{"compound": "YAlO3", "space_group": "Pnma", "measured": "static permittivity 16 (298 K)", "method": "DFT (PBEsol)", "static dielectric constant ε0": 17.1}
{"compound": "Mg₃(BO₃)₂", "space_group": "Pnnm", "measured": "static permittivity 7.2 (ceramic, at 16 GHz)", "method": "B3LYP", "static dielectric constant ε0": 7.5}